First-principles data

Within r2SCAN+rVV10, ErHgIn2 in P4/mmm (remark: 44% if the elements aren't told apart) is found to have a percentage area of the main crystallographic form in the equilibrium habit of 37 %.

HfZr2N in C2221 was studied in r²SCAN (remark: 58% if the elements aren't told apart), where its percentage area of the main crystallographic form in the equilibrium habit equals 38.1 %.

MnFe3Si4 in R3 was studied in PBEsol (remark: 29% if the elements aren't told apart), where its percentage area of the main crystallographic form in the equilibrium habit equals 20 %.

Hf2BeB3 in Pmm2 was studied in r²SCAN (remark: 72% if the elements aren't told apart), where its percentage area of the main crystallographic form in the equilibrium habit equals 48 %.

La5InTe4 in I4/m was studied in r2SCAN+rVV10 (remark: 87% if the elements aren't told apart), where its percentage area of the main crystallographic form in the equilibrium habit equals 53 %.

Hf5BN4 in I4/m was studied in r²SCAN (remark: 92% if the elements aren't told apart), where its percentage area of the main crystallographic form in the equilibrium habit equals 58.1 %.

Within r²SCAN, LiNb5Ru6 in Immm (remark: 48% if the elements aren't told apart) is found to have a percentage area of the main crystallographic form in the equilibrium habit of 25 %.

Within r²SCAN, Ti5MoN6 in C2/m (remark: 100% if the elements aren't told apart) is found to have a percentage area of the main crystallographic form in the equilibrium habit of 66.5 %.

Within r²SCAN, Ta3W2 in I4/mmm (remark: 43% if the elements aren't told apart) is found to have a percentage area of the main crystallographic form in the equilibrium habit of 25 %.

Within r²SCAN, Zr2V2FeCo in Amm2 (remark: 36% if the elements aren't told apart) is found to have a percentage area of the main crystallographic form in the equilibrium habit of 26 %.

Sm2Ga3Ge in Pmm2 was studied in r2SCAN+rVV10 (remark: 85% if the elements aren't told apart), where its percentage area of the main crystallographic form in the equilibrium habit equals 56 %.

Within r2SCAN+rVV10, Sc4GeS3 in C2/m (remark: 100% if the elements aren't told apart) is found to have a percentage area of the main crystallographic form in the equilibrium habit of 68 %.